First-principles data

Ge(100)-(2×1):H,SH in which every dimer carries one SH and one H and every SH sits on the same side of the row, etch step (*Ge)2(*GeH)Ge(SH) + HF(g) + HF(g) → (*Ge)2GeF(SH) + *GeH2 + HF(g) (HF breaking the Ge-Ge dimer bond, with a second HF as the proton's relay), initial-state site: d(Ge–S) = 2.26 Å, d(Ge–Ge) = 2.45, 2.46, 2.50 Å, cell area 1.28 nm² | rev-vdW-DF2//r2SCAN+rVV10 (remark: r2SCAN+rVV10 missed its lab check on barriers; the relay never takes the proton) | Ea from the adsorbed state 1.50 eV | ETS relative to the separated reactants 0.61 eV | Ea,rev (from the adsorbed products) 1.30 eV
the aqueous equilibrium [Y(C2H4NO2)(H2O)6]²⁺ ⇌ [Y(C2H4NO2)(OH)(H2O)5]⁺ + H⁺, ligand, in any protonation state: glycinate | r2SCAN-D4/SMD//B3LYP-D4 with no outer waters and a literature proton hydration energy (remark: the same calculation in ωB97M-V/SMD missed its lab check; the method's mean absolute error on like measurements is 4.0 log units) | pKa (25 °C) 8.5
c-boron nitride, B on the N site, charge +3, spin 1/2, about C1 symmetry, nucleus: N with 4 B at 1.55 to 1.58 Å, 2.02 Å from the atom with the most spin | DFT-HSE06 (remark: this charge is never the stable one) | p-projected spin magnetization within the atom's PAW sphere 0.077 electrons
Zn_4 on Ru(0001) with 1 ML of H in fcc hollows, without surface reaction | r2SCAN+rVV10 (remark: this method missed its lab check; a larger cell may hold a lower, longer shape) | E_upright/heaped − E_flat 0.38 eV
ferroelectric orthorhombic hafnium(IV) oxide, C–H complex (C_O–H_i), charge 0, spin 1/2, on the O site with 3 Hf at a mean 2.10 Å, about C1 symmetry, nucleus: C with 1 H at 1.10 Å and 3 Hf at 2.14 to 2.29 Å, part of the defect and with the most spin | DFT-HSE06 (remark: this charge is never the stable one; the electron may be partly the host's own) | smallest-magnitude principal value of the ¹³C hyperfine tensor -22.5 MHz | intermediate-magnitude principal value of the ¹³C hyperfine tensor -24.4 MHz | largest-magnitude principal value of the ¹³C hyperfine tensor 165 MHz | core contribution to A_iso(¹³C) -70.8 MHz
MoO2Br on (110)-oriented tetragonal MoSi2 with a mixed Mo/Si terminating layer | r2SCAN+rVV10//rev-vdW-DF2 (remark: the same calculation in rev-vdW-DF2 missed its lab check) | binding energy to the surface (negative if bound) -4.73 eV | energy of formation from Mo(s), HBr(g), H2O(g) and H2(g) -2.86 eV
GaAs (gallium monoarsenide), Ta substituting for Ga, net charge: +1, unpaired electrons: 1 | DFT-r2SCAN | Ta off-site displacement Δr 0.00 Å
reaction Al(C2H5)(Cp)* → Al(Cp)* + C2H5* on Al-terminated D023-ZrAl3(110) | RPBE//rev-vdW-DF2 (remark: no saddle, as the path falls straight to the products; the top lies below the separated reactants or products) | Ea along the proposed path (from the adsorbed reactant) -0.03 eV
bond scission in MoOCl* yielding MoO* + Cl* on Si-terminated Mo3Si(110) after adsorption of an additional 14.8 Si atoms nm⁻², surface cell area 1.35 nm² | harmonic transition-state theory on optB88-vdW//rev-vdW-DF2 (remark: the same calculation in rev-vdW-DF2 missed its lab check on clean surfaces' barriers; an adsorbed state may be short-lived; the layer has a lower arrangement that the search missed; the surface itself rearranges) | log10 of the forward rate constant in s⁻¹ at 200 °C 7.2 | log10 of the forward rate constant in s⁻¹ at 300 °C 8.1 | log10 of the forward rate constant in s⁻¹ at 400 °C 8.7
monoclinic As2Se3 (P21/c), Ir on As's site, on the 4e site with 3 Se neighbours at a mean 2.43 Å | G₀W₀@r2SCAN + r2SCAN+rVV10 relaxation energies (remark: a lower state may be missing; spin-orbit coupling matters here, and is left out; less sure for a partly filled d or f shell; not converged with the cell's size; not checked against measurements) | ε(0/2-) − Ev 1.51 eV
antiferroelectric lead(II) zirconate, Co substituting for Zr, growth conditions chosen to minimise the dopant's formation energy, chemical potentials of -1.77 eV (Co) and -9.04 eV (Zr) referenced to the elements | r2SCAN with HSE06 band edges (remark: not checked against measurements) | formation energy at the VBM for charge state -1 2.64 eV | formation energy at the VBM for charge state -2 4.26 eV | formation energy at the VBM for charge state -3 7.81 eV | formation energy at the VBM for charge state -4 11.38 eV | formation energy at the VBM for charge state -5 14.90 eV | formation energy with the Fermi level at midgap 0.40 eV
alpha-quartz silicon(IV) oxide, As–Zr complex (As_Si–Zr_Si), charge 0, spin 1/2, about C1 symmetry, nucleus: Zr with 5 O at 1.92 to 2.84 Å, part of the defect, 3.25 Å from the atom with the most spin | DFT-HSE06 (remark: this charge is never the stable one; the isotropic part is numerically unsure by about 3 MHz; the isotropic part lacks core polarization) | isotropic component of the ⁹¹Zr hyperfine tensor -1.05 MHz